Simulation summary

According to PBEsol, the (001) surface of ReCr2O6 in P42/mnm (9.0 Å film) has a magnetization M of 0.61 μB per atom.

At the r2SCAN level, the CrIr2Zn(110) surface in P4/mmm, tetragonal (film 5.8 angstroms in thickness) shows a magnetization M of 0.61 μB per atom.

At the PBEsol+SOC level, Fe7GaAl4 in P-3m1, trigonal shows a magnetization M of 1.05 μB per atom.

At the LDA level, an ultrathin sheet of Mn2SSe2 in R-3m, rhombohedral (layer number N = 1) shows a magnetization M of 1.27 μB per atom.